DFT results

[HSE06 on r2SCAN geometries] reduced-density amorphous InGaZnO4 (ρ = 5.53 g cm⁻³), O atom (bonded to 1 Ga and 3 Zn; to 1 In, 1 Ga and 2 Zn without the defect; 2.19 Å from the defect) at an O vacancy holding one H (charge -1; as H on metal; the missing O was bonded to 1 In, 2 Ga and 1 Zn; nearest metals Ga at 1.8 Å, In at 2.5 Å, Ga at 2.5 Å, Zn at 2.7 Å and Zn at 2.9 Å) (remark: such values missed their lab check; a learned potential made the glass; it may ionize in a larger cell; metals trap two of the electrons, and in HSE06 such forms are almost never as stable as charge +1; includes a lasting rearrangement of the glass): quadrupole coupling C_Q of ¹⁷O = 3.52 MHz